crystal	system	method	remark	mean formation energy per adsorbate (0.8 per nm², against CH4(g), NH3(g) and H2(g)) [eV]	mean formation energy per adsorbate (1.7 per nm², against CH4(g), NH3(g) and H2(g)) [eV]	mean formation energy per adsorbate (2.5 per nm², against CH4(g), NH3(g) and H2(g)) [eV]	mean formation energy per adsorbate (3.3 per nm², against CH4(g), NH3(g) and H2(g)) [eV]	mean formation energy per adsorbate (4.2 per nm², against CH4(g), NH3(g) and H2(g)) [eV]
an adlayer of (CH3)3CN on Mo(111)	1.2 nm² cell	RPBE//rev-vdW-DF2	not checked against measurements	3.45	3.23	3.58	3.65	4.16